Formula  Space group  System  Method  Result
GaScN₂  P3m1  -  MACE-MPA-0 (machine-learned potential)  stiffness matrix element C44 34.94 GPa; Hill-averaged Poisson ratio 0.321; isotropic aggregate V_P 5.988 km/s; S-wave velocity of the polycrystalline material 3.075 km/s; Debye temperature from elastic constants 435.1 K
chalcopyrite silver aluminum sulfide  -  neutral vacant S site, periodic cell with 32 atoms  PBE  maximum host-atom displacement 1.209 Å